Within DFT-r2SCAN, YAgGa3 [I4mm] is found to have an imaginary part of the interband dielectric function at 3 eV of 18 and an imaginary part of the interband dielectric function at 5 eV of 6.8. Sr8AsP3Br4 [R-3m] was studied in r2SCAN+rVV10, where its average atomic basin volume of strontium from Bader analysis equals 20.6 Å3, its average atomic basin volume of arsenic from Bader analysis equals 44.6 Å3, its average atomic basin volume of phosphorus from Bader analysis equals 42.5 Å3 and its average atomic basin volume of bromine from Bader analysis equals 42.3 Å3. BaLa5Cr5TiO18 [P3] was studied in r2SCAN+U shifted to the HSE06 gap, where its direct-transition absorption onset at α = 1 × 10⁴ cm⁻¹ equals 4.09 eV, its calculated absorption threshold measured from the band-gap energy equals 0.45 eV, its direct-transition absorption onset at α = 10 × 10⁴ cm⁻¹ equals 4.37 eV, its α at 589 nm (direct transitions only) equals 0.00 per μm and its photovoltaic efficiency limit of a 0.5 μm film from direct optical transitions equals 0.0 %. Within DFT-r2SCAN, LaMg5Ga2 [Immm] is found to have a real part of the dielectric constant at a wavelength of 633 nm of -6.2 and an imaginary part of the dielectric function at 633 nm of 25.